Simulation summary

With DD-RSH-CAM, we obtain for $\mathrm{Ru_{Al}}$ in GaAlSb$_2$ (space group P$\bar{4}$m2, tetragonal) (chemically ordered alloy) a d$_{NN}$(Ru–Sb) at q = -2 of 2.60 Å and a ruthenium displacement from the lattice site in the -2 charge state of 0.01 Å.